Computed values

Crystal	Case	Theory	Remark	Result
clean Cu(111)	reaction Hf(NMe2)4 → C8H23HfN4* + H* (by C-H scission; Hf(NMe2)4 = tetrakis(dimethylamido)hafnium) at a full inhibitor layer of 2,2,6,6-tetramethyl-3,5-heptanedione (enol) (bound by Hthd → C11H19O2* + ½ H2; 1.3 per nm²), less one molecule per cell,, 1.48 nm² periodic slab model	r²SCAN+rVV10	-	reacting C–H bond distance at the saddle point 1.76 Å; reacting H–Cu bond distance at the saddle point 1.72 Å; reacting C–Cu bond distance at the saddle point 2.58 Å
bare W(110)	reaction HfCp(NMe2)3 → C11H22HfN3* + H* (by C-H scission; HfCp(NMe2)3 = (cyclopentadienyl)tris(dimethylamido)hafnium) at a full inhibitor layer of butanoic acid (bound by nPrCOOH → C4H7O* + O* + ½ H2; 4.0 per nm²), less one molecule per cell,, 1.48 nm² cell	r²SCAN+rVV10	-	reacting C–H bond distance at the saddle point 1.43 Å; reacting H–W bond distance at the saddle point 1.83 Å; reacting C–W bond distance at the saddle point 2.28 Å
clean Ru(0001)	reaction HfCp(NMe2)3 → C11H22HfN3* + H* (by C-H scission; HfCp(NMe2)3 = (cyclopentadienyl)tris(dimethylamido)hafnium) at a full inhibitor layer of benzotriazole (bound by benzotriazole → C6H5N3*; 1.9 per nm²), less one molecule per cell,, 1.57 nm² periodic slab model	r²SCAN+rVV10	a spectator ligand has slipped on or left its metal	reacting C–H bond distance at the saddle point 1.52 Å; reacting H–Ru bond distance at the saddle point 1.69 Å; reacting C–Ru bond distance at the saddle point 2.31 Å
clean Mo(110)	reaction Ru(tmm)(CO)3 → C7H5O3Ru* + H* (by C-H scission; Ru(tmm)(CO)3 = tricarbonyl(trimethylenemethane)ruthenium) at a full inhibitor layer of trimethoxy(propyl)silane (bound by Si(nPr)(OMe)3 → SiC5H13O2* + CH2O* + ½ H2; 2.0 per nm²), 1.54 nm² periodic slab model	r²SCAN+rVV10	an unconfirmed saddle	reacting C–H bond distance at the saddle point 1.56 Å; reacting H–Mo bond distance at the saddle point 1.73 Å; reacting C–Mo bond distance at the saddle point 2.23 Å
clean Co(0001)	reaction Hf(NMe2)4 → C8H23HfN4* + H* (by C-H scission; Hf(NMe2)4 = tetrakis(dimethylamido)hafnium) at a full inhibitor layer of 3-hexyne (bound by hexyne → C6H9* + ½ H2; 3.4 per nm²), less one molecule per cell,, 1.47 nm² periodic slab model	r²SCAN+rVV10	-	reacting C–H bond distance at the saddle point 1.73 Å; reacting H–Co bond distance at the saddle point 1.59 Å; reacting C–Co bond distance at the saddle point 2.35 Å
pristine TiN(100)	reaction Hf(NMe2)4 → C8H23HfN4* + H* (by C-H scission, on the surface's metal atoms; Hf(NMe2)4 = tetrakis(dimethylamido)hafnium) at a full inhibitor layer of butanal (bound by butanal → C4H7O* + ½ H2; 5.6 per nm²), less one molecule per cell,, 1.78 nm² periodic slab model	r²SCAN+rVV10	an unconfirmed saddle	reacting C–H bond distance at the saddle point 1.96 Å; reacting H–Ti bond distance at the saddle point 2.17 Å; reacting C–Ti bond distance at the saddle point 2.40 Å